r2SCAN run on substitutional Sb on the N site at the Pd(001)/GaN(0001) interface, incorporated dose: 1.42x10^14 at/cm2 (remark: a lone dopant may differ; an idealized interface; this method failed its lab check on Si and Ge) finished: ΔE (substituting for N in bulk GaN, relative to the main interface site) = 5.58 eV, relative energy (N-site substitution in the 6th GaN atomic layer vs. main interfacial site) = 5.46 eV, relative energy E_rel at the nitrogen site in the 4th atomic plane of GaN (main interface site as reference) = 5.11 eV, relative total energy with the impurity replacing an interfacial N atom, main interface site as zero = 0.00 eV, energy change on moving the impurity from the main interface site to the N site in the second atomic layer of GaN = 1.50 eV
r2SCAN with HSE06 band edges run on film of IrGe on GaSb(110) (remark: this method failed a lab check: a barrier's change between two contacts on one III–V crystal; this method failed a lab check: a barrier's change between two nitrides or other such compounds on Si or Ge) finished: Schottky barrier Φn = 0.43 eV, Schottky barrier Φp = 0.10 eV
HSE06 run on S in place of As at the interface of Pt(001) on GaAs(001), 1.56×10¹⁴ per cm² (remark: a coarse k-mesh; an idealized interface; the same calculation in r2SCAN failed its lab check on Si and Ge) finished: n-SBH shift relative to the undoped interface = -0.22 eV
r2SCAN with HSE06 band edges run on film of VPt2 on InGaAs2(001) (remark: this method failed its lab check) finished: Schottky barrier Φn = 0.10 eV, Schottky barrier Φp = 0.42 eV